crystal  space group  method  result
NiMg₂Si  P6₃/mmc, hexagonal  MACE-MPA-0 (machine-learned potential)  elastic constant C44 59.90 GPa; Poisson's ratio (Hill average) 0.224; longitudinal speed of sound in a polycrystal 6.667 km/s; transverse speed of sound in a polycrystal 3.975 km/s; elastic Debye temperature 523.4 K
SnPtAgLi  F-43m, cubic  DFT (PBEsol)  elastic constant C44 59.80 GPa; Poisson's ratio (Hill average) 0.419